r2SCAN+rVV10 gives the reaction N-H* + MoO2Cl2 → N-MoO2Cl* + HCl at a full inhibitor layer of methanesulfonic acid (bound by MeSO3H + NH2* → CH3SO3* + NH3; 3.4 per nm²) on amorphous Si₃N₄ film surface with NH₂ and NH site densities of 4.3 and 4.3 nm⁻², respectively (slab cell with a surface area of 1.16 nm²) (remark: not checked against measurements; its edge-sharing tetrahedra may be unusually reactive; one patch of a glass that a learned potential made; the slab has a lower form) a transition-state energy relative to the separated reactants of 0.90 eV, a ΔE‡ (from the adsorbed state) of 1.70 eV, a ΔE_rxn (separated reactants → adsorbed products) of 0.00 eV and a net reaction energy with reactants and products at infinite separation of 0.30 eV.

HSE06 (partly with r2SCAN force constants) + T-matrix and Boltzmann transport predicts that B on Ga's site in ZnInGaO4 in R3m (ordered model, charge +2, B relaxed off the site, no free-carrier scattering, 1e20 defects/cm³, averaged over directions) (remark: the same calculation in r2SCAN missed its lab check on dopants that give free carriers; the defect's scattering is probably a little low; the real, disordered material conducts heat much less well) has a κ_lat(200 K) of 23.6 W/mK, a κ_lat(400 K) of 12.4 W/mK and a κ_lat(600 K) of 8.59 W/mK.

r2SCAN gives Al on Hf's site in monoclinic HfO2 in P21/c (charge +1) an Al–O distance (7th nearest O atom) of 2.73 Å and a bond-stretching force constant k between Al and its 7th closest O atom of 0.6 eV/Å².

r2SCAN+rVV10 predicts that a gain peak (mostly the bend of CH bonded to two C and Hf; the lower in wavenumber of 2 such) in the infrared difference spectrum (after less before, reacting groups only, field normal to the surface, 20 cm-1 line width) of the step Si-H* + HfCp(NMe2)3 → Si-Hf(C5H5)(NMe2)2* + HNMe2 on Si(100)-(2×1) with the dangling bond of each dimer atom saturated by H (A_cell = 1.2 nm²) (remark: the product may have lower forms) has a ν̃_harm of 1030 1/cm.